Calculated properties

When the aqueous cleavage of the Si-N bond of Si(NHSiH3)3-NH2 (a cluster model of silicon nitride) by water (helped by NH4⁺) (3 additional explicit H₂O, etchant at 1 mol L⁻¹, associative reaction path) is calculated with r2SCAN-D4/SMD//B3LYP-D4 (remark: this method missed its lab check; the vibrations don't confirm a saddle), the ΔG at 25 °C from the separated reactants to the first transition state (Si–O bond formation with hydrogen transfer) is 54.7 kJ mol⁻¹.

We ran r2SCAN on polar o-HfO2 with 6.25% of the cations replaced by Sc and 1.56% of the O sites left vacant as compensation ((111) layer strained biaxially by -2%, random alloy modelled by a single Hf30Sc2O63 SQS, no domain walls, long axis as 1 and polarization direction as 3, fluorite taken as the nonpolar reference) (remark: not checked against measurements) and found that its elastic constant C44 is 93 GPa, its elastic constant C55 is 95 GPa and its elastic constant C66 is 134 GPa.

We ran r2SCAN+rVV10//rev-vdW-DF2 on the elementary step CH3Cl* → CH3* + Cl* on the Al-terminated (110) surface of γ-TiAl (remark: the same calculation in rev-vdW-DF2 missed its lab check; the energy of spin polarization is rev-vdW-DF2's; the program warned about an electronic state; the slab's lower magnetic state isn't used) and found that its reaction barrier measured from the adsorbed reactant is 0.92 eV and its transition-state energy referenced to the vapor-phase reactant is 0.57 eV.

When the aqueous-phase reaction of OH⁻/N(CH3)4⁺ with the low-k OSG model cluster SiF3–CH3 that breaks the Si–C bond (associative reaction path, 1 M etchant as a preformed complex, 3 added explicit waters) is calculated with PBE0-D3(BJ)/SMD//B3LYP-D4 (remark: this method missed its lab check; the change with temperature is unreliable), the common logarithm of the transition-state theory (TST) rate per bond per second with 1 molar pre-associated etchant at 80 °C is -8.5.

When S_Ge at the (111) extrinsic stacking fault in Ge (Fd-3m, cubic) (defect charge of 0) is calculated with r2SCAN (VASP), the Bader charge of S at the site nearest the fault plane is -0.6 e, the minimum S–Ge separation for the site nearest the fault plane is 2.495 Å, the distance of the S atom from its nominal position when occupying the site nearest the fault plane is 0.02 Å, the QTAIM charge of S at a site remote from the fault is -0.6 e, the shortest nearest-neighbour distance d(S–Ge) at a site remote from the fault is 2.543 Å and the off-center displacement of S far from the fault is 0.01 Å.

When the WF + S⁺ + 2e⁻ channel in the electron ionization of gas-phase WSF is calculated with CCSD(T)//ωB97X-D3(BJ) (remark: not checked against measurements), the thermochemical threshold E_th(0 K) is 15.94 eV.

We ran rev-vdW-DF2 on CHCHC* on I-precovered Rh(111), 4.0 I nm⁻² (periodic surface cell of 1.01 square nanometres) (remark: this method missed its lab check on clean surfaces) and found that its formation energy with CH4(g) and H2(g) as reference states is 3.70 eV and its ΔE_ads relative to the clean surface (positive = weaker adsorption) is 0.60 eV.

When tBuCOOH adsorbed on amorphous Si3N4 with 4.3 NH2 and 4.3 NH per nm² (coverage 0.86 per nm², intact) is calculated with HSE06-D3//r2SCAN+rVV10 (remark: not checked against measurements; one small patch, and a learned potential made the glass; the surface is metastable, as it has a lower form), the energy of adsorption, negative when adsorption is favorable is -1.09 eV.

We ran r2SCAN on the asymmetric 33.6° grain boundary (-2 -13 5)/(-3 -3 2) (Σ33) in CsCl-type IrAl (remark: not checked against measurements; a lower structure may exist) and found that its grain boundary formation energy is 1.51 J/m².

We ran PBEsol + defect scattering theory on substitutional Ni in Cu (Fm-3m, cubic) and found that its residual resistivity per atomic percent in the dilute limit is 0.705 μΩ cm per at.%.

We ran r2SCAN with half a core hole on an O atom (neighbours Zn at 1.94 Å (which has 3 O), Zn at 1.96 Å (4 O), Zn at 2.11 Å (4 O), Zn at 2.26 Å (4 O); 2.72 Å from the defect) at an O vacancy (charge 0; the missing O was bonded to 1 In, 1 Ga and 2 Zn; nearest metals Ga at 1.7 Å, Zn at 1.7 Å, In at 1.8 Å, Zn at 2.3 Å and In at 3.4 Å) in amorphous InGaZnO_x (In/Ga/Zn molar ratio 1/1/2) (1 eV broadening, energies calibrated against the measured ZnO peak) (remark: not checked against measurements; a learned potential made the glass) and found that its O K-edge XAS peak cross-section (1st of 3 peaks) is 1.19 Mb, its oxygen K-edge photoabsorption cross section at peak 2 of 3 is 1.05 Mb and its O K-edge XANES peak cross-section (peak 3 of 3) is 0.58 Mb.

We ran ωB97M-V/SMD//B3LYP-D4 on the first transition state in the aqueous cleavage of the Si-N bond of Si(NHSiH3)2(OH)-NHSiH3 (a cluster model of silicon nitride) by H3PO4 with H3O⁺ (3 further explicit waters, etchant at 1 mol/L, its parts already together, associative path; at this point: Si-O forms) and found that its Wiberg bond index of the Si–N bond to the leaving group is 0.81, its IAO charge on the central Si atom is 1.78 e, its IAO partial charge of the leaving nitrogen atom is -1.16 e and its Wiberg bond order (WBO) of the forming silicon–oxygen bond is 0.14.

When the reaction O(surface) + Cl2(g) → 2 Cl(surface) + 1/2 O2(g) on initially bare amorphous Al2O3, after replacing 5.4 O per nm² by 2 Cl each (1.11 nm² cell) is calculated with rev-vdW-DF2//r2SCAN+rVV10 (remark: not checked against measurements; a rebuilt layer, which a real surface needn't reach; one patch of a glass that a learned potential made), the avg. reaction energy, zero to current coverage is -0.08 eV.

We ran r2SCAN on an O atom (bonded to 1 In and 2 Ga; to 2 In and 2 Ga without the defect; 3.65 Å from the defect) at interstitial H (charge -1; as a hydroxyl; nearest metals Ga at 2.6 Å, Zn at 2.6 Å, Ga at 2.7 Å, Zn at 2.7 Å and In at 3.0 Å) in a-InGaZnO4 model prepared by cooling at 270 K/ps (remark: not checked against measurements; a learned potential made the glass; it may ionize in a larger cell; metals trap two of the electrons, and in HSE06 such forms are almost never as stable as charge +1; includes a lasting rearrangement of the glass; without the cell's charged background, about 0.2 eV higher per unit of positive charge; with the core hole its sign may differ) and found that its initial-state oxygen 1s core-electron binding energy minus its mean value in the film without defects is -0.04 eV and its O 1s binding energy shift in the initial-state approximation, relative to the same atom without the defect is -0.40 eV.

We ran transition-state theory on r2SCAN+rVV10 on the reaction [C2H3O2]* + HfCpCl3 → Cl* + [C2H3O2]Hf(C5H5)Cl2* (HfCpCl3 = trichloro(cyclopentadienyl)hafnium) at a full inhibitor layer of acetic acid (bound by AcOH → C2H3O2* + ½ H2; 7.6 per nm²), less one molecule per cell, on Ru (0001), bare (1.57 nm² supercell, gas pressure 10 Pa) (remark: not checked against measurements; with estimated vibrations) and found that its Arrhenius activation energy of the reaction from the adsorbed state at 250 °C is 0.73 eV, its log10(A / s⁻¹) for the reaction from the adsorbed state at 250 °C is 11.8, its lg(k/s⁻¹) for the reaction starting from the adsorbed state, 250 °C is 4.7, its base-10 logarithm of the reverse rate coefficient in s⁻¹ at 250 °C is -4.1 and its log10 of the probability of reaction per gas-surface collision at 250 °C is -9.9.

When randomly placed Zr atoms on Al sites in Al3Zr (I4/mmm) (D023 structure, 2.9 per 100 lattice sites, or 4% of the Al sites) is calculated with PBEsol, the minimum Zr–Zr nearest-neighbor distance is 2.90 Å, the shortest Zr–Al distance is 2.74 Å and the minimum Al–Al nearest-neighbor distance is 2.73 Å.

When the gas-phase dissociative ionization e⁻ + SiCl2(NMe2)2 → SiCl2(NMe2) + NMe2⁺ + 2 e⁻ is calculated with B2GP-PLYP-D3(BJ)//ωB97X-D3(BJ) (remark: not checked against measurements; a ground state's spin is unsure; the ion is taken intact, though it has a lower isomer), the thermochemical threshold E_th(0 K) is 12.98 eV.

We ran PBE0-D3(BJ)/SMD//B3LYP-D4 on Si–O bond cleavage in Si(OH)3-OSiH3 (a cluster model of SiO2) by OH⁻ in aqueous solution (4 additional explicit H₂O, etchant at 1 mol L⁻¹, associative reaction path) (remark: this method missed its lab check) and found that its overall free-energy barrier ΔG‡ (25 °C, largest climb from the reactants or any earlier minimum) is 69.9 kJ mol⁻¹ and its per-bond log10 TST rate (rate in s⁻¹) for 1 M etchant at T = 25 °C is 0.5.

When an O atom (bonded to 1 Ga and 3 Zn at 1.97 to 2.26 Å) in amorphous ternary oxide containing gallium and zinc in a mole ratio of 2 to 1 (quenched sample no. 2, free of defects) is calculated with LAK on r2SCAN geometries (remark: such values missed their lab check; a learned potential made the glass), the NQCC C_Q for ¹⁷O is 2.77 MHz.

When one Au adatom on unsupported puckered single-layer SnSe is calculated with r2SCAN+rVV10 + spin-orbit coupling (remark: the same atoms are lower as another defect; an unsure charge correction; such values missed their lab check), the (-/2-) defect level above the top of the valence band is 1.79 eV, the (-/2-) defect level below the bottom of the conduction band is -0.48 eV and the Fermi-level position of the -1/-2 charge-state transition, with the vacuum level as zero is -2.86 eV.

When a single As adatom on bare InAs(110) is calculated with HSE06+D3(BJ)//r2SCAN+rVV10 (remark: not checked against measurements), the adsorption energy referenced to the isolated gas-phase atom (negative if bound) is -1.969 eV.

We ran r2SCAN-D4//ωB97X-D3(BJ) on the gas-phase dissociative ionization e⁻ + SiH2Me2 → SiHMe2 + H⁺ + 2 e⁻ (remark: not checked against measurements) and found that its thermochemical threshold E_th(0 K) is 17.38 eV.

We ran HSE06 on r2SCAN+rVV10 geometries on antipolar o-ZrO2 (Pbca) with 3.12% Ca cation substitution compensated by 1.56% vacancies on the O sublattice (epitaxially strained to the (001) plane of the polar phase at -3% biaxial strain, in its own lowest-energy orientation, single Zr31CaO63 SQS) (remark: not checked against measurements) and found that its energy relative to the polar orthorhombic Pca2_1 film is -73.1 meV per formula unit.

We ran HSE06 on a Si atom (bonded to 4 O at 1.58 to 1.74 Å; 2.3 Å from the defect's centre; 2.4 Å into the amorphous SiO2 from the interface) at interstitial H (charge +1; 1.3 Å into the amorphous SiO2 from the interface) in a stack of SiO2/Si(110) (remark: one small model of the interface) and found that its IAO partial charge on Si in the ground state is 1.84 e.

When the band of the Si-N stretch of NH2 bonded to Si (mixed with the motion of the slab's own bonds; 2 modes per cell) at the reacting site before the step N-H* + HfCl4 → N-HfCl3* + HCl on Si(100)-(2×1), with one NH2 and one H on each dimer, and every NH2 on the same side of the row (1.2 nm² cell) is calculated with r2SCAN+rVV10 (remark: not checked against measurements; this method's intensities are noisy on Si and Ge, and weak ones by twofold or more), the surface-normal component of the infrared intensity per cell is 24 km/mol.

When chlorinated monoclinic HfO2(-111), with 2.3 terminal Cl and 6.9 bridging Cl per nm² is calculated with r2SCAN+rVV10 (remark: a thin slab's edges, which may be those of its other face), the E_VBM − E_vac is -7.85 eV and the conduction band minimum relative to the vacuum level is -4.41 eV.

We ran r2SCAN+rVV10 on a free-standing (110) film of 2 cation layers cut from rutile (P42/mnm) TiO2 (bare) (remark: not checked against measurements; the k-mesh can miss a band edge) and found that its E_vac − E_VBM averaged over both surfaces is 7.82 eV, its electron affinity referenced to the mean vacuum level of the two surfaces is 5.01 eV and its calculated electronic band gap (counting any surface states) is 2.81 eV.

When an O vacancy with added 2 H near the interface of HfO2/SiO2 on Si0.75Ge0.25(001) strained to Si (at a depth of 0.1 Å in a-SiO2 from interface 1, its boundary with the upper Si0.75Ge0.25(001) surface) is calculated with HISS (remark: one site in one model; a metastable level in HSE06; the passivant doesn't stay bonded at the defect; its depth differs with its charge; the same calculation in HSE06 missed its lab check), the +2/+1 trap level above the Si0.75Ge0.25 valence band edge is 0.03 eV.

When (111)-oriented polar orthorhombic Hf0.5Zr0.5O2 (space group Pca2_1) between short-circuited (0001)-oriented ruthenium electrodes (6 cation planes thick, ordered alloy, hcp Ru strained to fit the film, abrupt single-domain model, polarization counted from cubic fluorite, polarized from bottom to top, with one O vacancy just above cation plane 1 from the bottom (by its place in the cubic fluorite), on a site that is threefold in the bulk, one per 45 Å², neutral cell) is calculated with PBEsol on r2SCAN+rVV10 geometries (remark: not checked against measurements), the uncorrected E_form per vacancy with μ set by O2 at 0 K is 5.03 eV.

When an N dangling bond bonded to three Ga, close to the interface of SiO2 on polar GaN faces (0.9 Å into the GaN from interface 2, the N face, (000-1), of GaN against SiO2, total charge +1, reaction: N-H + H on an anion → bare N + H2) is calculated with HSE06 (remark: one path at one site in one model; more than one step, with one saddle converged; the reactants have a lower arrangement; a lower spin state wasn't relaxed; not checked against measurements), the energy barrier from the initial state to the transition state is 5.65 eV.

We ran r2SCAN+rVV10 on initially bare α-quartz SiO2(0001), closed by siloxane bridges, after adsorbing 0.7 HBr per nm² (1.44 nm² cell) (remark: a rebuilt layer, which a real surface needn't reach; from a provisional projection) and found that its mean Br-Si ICOHP for added bromine bonded to 1 Si is -7.70 eV and its average Br–Si ICOBI of added Br atoms coordinated to 1 Si is 0.97.

We ran CCSD(T)//ωB97X-D3(BJ) on the Au(N2)⁺ (rearranged) + Cl + 2e⁻ channel in the electron ionization of gas-phase AuCl(N2) (remark: not checked against measurements) and found that its thermochemical threshold E_th(0 K) is 12.15 eV.